Calculated properties

Task: estimate the HSE06 hybrid DFT result for PbSeS (Ima2) (remark: doubtful: it includes the strain energy of another functional's geometry).
Answer: energy of mixing from PbSe2 and PbS2 in the I4/mcm structure 19.22 meV/atom

Q: What does GGA-PBEsol give for ordered PbSe₀.₅S₁.₅ (Fmm2) (remark: doubtful: the cell and its end members may not have kept one structure)?
A: The energy of mixing from PbSe2 and PbS2 in the I4/mcm structure is 10.72 meV/atom.